First-principles data

HSE06 run on anatase TiO₂, migration of the Cl_{O}–Va_{O} pair, charge state +3 (remark: The r2SCAN search in 96 sites also met a path whose top is at only about 1.5 eV) finished: barrier to long-range migration in three dimensions = 1.87 eV, maximum saddle-point energy of jumps in which the solute moves = 1.40 eV
r2SCAN on a learned potential's paths run on CaGa₄O₇ (C2/c), Ca vacancy diffusion, ion charge: 2, path: the easiest finished: migration energy barrier = 3.33 eV
r2SCAN on a learned potential's paths run on CaCu₂O₄ (I4₁/a), Ca vacancy diffusion, ion charge: 2, path: the easiest finished: migration energy barrier = 1.75 eV
HSE06 on a learned potential's paths run on AgCd₂GaS₄ (Pmn2₁), interstitial Ag (Agᵢ) diffusion, ion charge: 1, path: the easiest finished: migration energy barrier = 0.15 eV
r²SCAN run on monoclinic ZrO₂, interstitial H (Hᵢ) diffusion, charge state +1 (remark: this method missed its lab check) finished: ΔEm for migration in the (1 0 0) plane = 0.48 eV
RPA+ on r2SCAN's orbitals run on monoclinic HfO₂, interstitial Cu (Cuᵢ) diffusion, charge state +1 (remark: this method missed its lab check) finished: ΔEm for migration in the (1 0 0) plane = 2.05 eV
r²SCAN run on hexagonal La₂O₃, La vacancy diffusion, charge state -3 (remark: not checked against measurements) finished: migration barrier for the second-shortest hop (3.85 Å) = 1.61 eV
HSE06 run on MgO, Ti migration by the interstitial mechanism, rock-salt, charge +4 (remark: In r2SCAN another form that isn't compact lies up to 0.3 eV below the one that the barrier counts from; this method missed its lab check) finished: E_mig for diffusion in three dimensions = 2.43 eV
r²SCAN run on C (Fd-3m), Br migration by the interstitial mechanism, diamond-cubic, charge -1 (remark: r2SCAN's barrier changed by +0.36 eV from the smaller supercell to the larger, so it may not be converged in the cell's size) finished: barrier to long-range migration in three dimensions = 5.88 eV
RPA+ on r2SCAN's orbitals run on ZnO, interstitial Pt (Ptᵢ) diffusion, charge state +1, unpaired electrons: 1 (remark: this method missed its lab check) finished: ΔEm for migration in the (0 0 1) plane = 0.55 eV
r²SCAN run on 4H-SiC, interstitial Ag (Agᵢ) diffusion, charge state +1 finished: ΔEm for migration in the (0 0 1) plane = 0.45 eV, Em (3D, upper bound) = 1.34 eV
HSE06 run on CdTe, interstitial Sn (Snᵢ) diffusion, charge state +2 (remark: this method missed its lab check) finished: E_mig for diffusion in three dimensions = 0.90 eV